Calculated properties

Na2GeBr3Cl [Amm2] by hybrid DFT (HSE06) → calculated band gap 3.57 eV
Cs3KLi2P2 [Pm] by PBEsol+D3 → calculated band gap 1.12 eV
Mg3Cd3S5Se [P3m1] by PBE0 → calculated band gap 3.43 eV
Cd2Al2SiGeN6 [P1] by hybrid DFT (HSE06) → calculated band gap 3.08 eV
Rb2NaLiTe2 [P-4m2] by AM05 → calculated band gap 2.24 eV
Au3Sn2Pb [R32] by DFT (LDA) → calculated band gap 0.00 eV
Sn2STe [Cm] by hybrid DFT (HSE06) → calculated band gap 0.00 eV
BaTiF6 [R-3m], +2.4% uniaxial strain along [11-20], other dimensions held by hybrid DFT (HSE06) → calculated band gap 6.72 eV
Sc6NiRu2Ir3 [C2/m], +3% uniaxial strain along [010] by hybrid DFT (HSE06) → calculated band gap 0.00 eV
FeNbF6 [Fm-3m] by HLE17 → calculated band gap 0.00 eV
ZnGa2SeSTe2 [P1], biaxially strained by -1% in the (100) plane by hybrid DFT (HSE06) → calculated band gap 2.18 eV
Si5Ge [P21] by DFT (r2SCAN) → calculated band gap 1.28 eV